Compound; Space group; System; Theory; Solution energy of Al [eV]; ΔH_sol(Al) at saturation [eV]; Al impurity relaxation volume Ω_rel [Å^3]
Ti2Ge3Si; C2221; dilute Al solute; r2SCAN; -0.21; -0.02; 3.5